We ran DFT-LDA on a (100) film of YbRu2Si2 (about 8 Å thick) and found that its density of states within about 0.2 eV of the Fermi energy is 0.589 states/eV per atom. When a monoclinic Nb<sub>2</sub>V<sub>2</sub>C<sub>3</sub>(001) slab (space group C2/m) (thickness t = 10.0 Å) is calculated with HSE03, the calculated VBM–CBM gap is 0.00 eV. When the point defect Vac<sub>Y</sub>[0] in hexagonal Y<sub>3</sub>CuSiSe<sub>7</sub> (space group P6<sub>3</sub>) (24-atom simulation cell) is calculated with r2SCAN meta-GGA, the average outward relaxation of the first-neighbor shell around the defect is 0.033 Å and the displacement d<sub>max</sub> of the most displaced host atom is 0.213 Å. We ran r2SCAN meta-GGA on a tetragonal FePd<sub>3</sub>(100) slab (space group I4/mmm) (thickness t = 5.8 Å) and found that its surface energy σ is 1.83 J/m². We ran PBEsol+DMFT on the point defect P<sub>N</sub> in rhombohedral Fe<sub>3</sub>PtN (space group R-3m) (site fraction 1/7) and found that its max. long-lived d moment (PM state) is 2.175 Bohr magnetons and its maximum equal-time d-shell moment is 2.581 Bohr magnetons. We ran GGA-PBEsol on the point defect Vac<sub>Ta</sub>[0] in trigonal ordered Ta<sub>0.5</sub>Nb<sub>0.5</sub>N (space group P-3m1) (36-atom simulation cell) and found that its density of states within about 0.4 eV of the Fermi energy is 0.335 states/eV per atom. We ran r2SCAN meta-GGA on La2YIn3SeS5 (space group Cm) and found that its direction-averaged hole mass m<sub>h</sub> (harmonic mean) is 0.363 m_0 and its mixing energy relative to La<sub>2</sub>YIn<sub>3</sub>S<sub>6</sub> and La<sub>2</sub>YIn<sub>3</sub>Se<sub>6</sub> in the C2/m structure is -2.035 meV atom⁻¹. We ran r2SCAN meta-GGA on an orthorhombic Ru<sub>2</sub>Co<sub>3</sub>(110) slab (space group Immm) (thickness t = 8.4 Å) and found that its magnetic moment per atom is 1.24 μ_B/atom. When monoclinic zirconium disilicide (space group P2<sub>1</sub>/m) is calculated with GGA-PBEsol, the calculated VBM–CBM gap is 0.00 eV. Experiment gives ZrSi2 (Cmcm) a band gap of 0 eV (metallic, no gap). We ran HSE06 hybrid DFT on the (11-20) surface of Zr4C3P (space group R-3m) (8.4 Å film) and found that its calculated VBM–CBM gap is 0.00 eV. When the point defect Si<sub>Al</sub> (site 2 of 3) in triclinic In<sub>2</sub>GaAl<sub>3</sub>As<sub>6</sub> (space group P1) (site fraction 1/12) is calculated with HSE06 hybrid DFT (remark: doubtful: it includes the strain energy of another functional's geometry), the substitution energy E<sub>sub</sub> is 2.33 eV. We ran TM on a trigonal Ba<sub>2</sub>Ag(10-10) slab (space group P-3m1) (thickness t = 12.3 Å) and found that its calculated VBM–CBM gap is 0.00 eV. We ran HSE06 hybrid DFT on the point defect Si<sub>Ge</sub> in hexagonal LaCu<sub>3</sub>Ge<sub>2</sub> (space group P6<sub>3</sub>/mmc) (site fraction 1/12) and found that its substitution energy E<sub>sub</sub> is 0.07 eV. When K₂CdGeSeS₃ (space group Cm) is calculated with PET-OMat-S (machine-learned potential), the isotropic aggregate V<sub>S</sub> is 1.777 km s⁻¹ and the Debye temperature (elastic) is 197.4 K. We ran r2SCAN meta-GGA on the (001) surface of PuSi (space group Pnma) (11.2 Å film) (remark: doubtful: it includes the strain energy of another functional's geometry) and found that its surface energy σ is 1.38 J/m². When Pd substituting for Cu in KNa2Cu3P2 (space group R-3m) (1 in 12) is calculated with r²SCAN+rVV10, the calculated width of the largest electronic gap close to E<sub>F</sub> is 0.403 eV and the calculated E<sub>LUMO</sub> − E<sub>HOMO</sub> is 0.000 eV. When the point defect Lu<sub>U</sub> in cubic uranium trisilicide (space group Pm-3m) (site fraction 1/8) is calculated with LDA+SOC, the density of states within about 0.4 eV of the Fermi energy is 0.805 states/eV per atom. When the point defect Si<sub>As</sub> (next to 1 B) in monoclinic In<sub>3</sub>B<sub>2</sub>P<sub>2</sub>As<sub>3</sub> (space group Cm) (site fraction 1/9) is calculated with BLYP, the density of states within about 0.4 eV of the Fermi energy is 0.089 states/eV per atom. When an orthorhombic BaCu<sub>2</sub>P<sub>4</sub>(010) slab (space group Fddd) (thickness t = 12.6 Å) is calculated with HSE06 hybrid DFT, the workfunction is 3.65 eV. When orthorhombic BaZn<sub>2</sub>AlGa<sub>4</sub> (space group Immm) is calculated with r2SCAN meta-GGA, the mass per unit volume is 5.954 g/cm³, the mean nearest-neighbour (NN) spacing is 2.673 Å, the unit cell dimension a is 4.295 Å, the lattice parameter b is 7.156 Å, the unit-cell edge length c is 10.42 Å and the mean separation ⟨d⟩ between aluminum and its 2 closest neighbors is 2.553 Å. When Ta substituting for Hf in HfNbZn2 (space group P4/mmm) (1 in 8) is calculated with DFT-LDA (remark: doubtful: it includes the strain energy of another functional's geometry), the substitution energy E<sub>sub</sub> is 0.41 eV. When the point defect Vac<sub>Yb</sub>[0] in cubic YbRh<sub>2</sub> (space group Fd-3m) (24-atom supercell, Yb-rich conditions) is calculated with GGA-PBEsol (remark: doubtful), the E<sub>form</sub> is 3.81 eV. When an orthorhombic barium nickel tetrafluoride(010) slab (space group Cmc2<sub>1</sub>) (thickness t = 21.6 Å) is calculated with HSE06 hybrid DFT, the calculated VBM–CBM gap is 5.39 eV. We ran r²SCAN+D3(BJ) on CsAgS3 (space group C2/c) and found that its formation enthalpy is -0.61 eV per atom.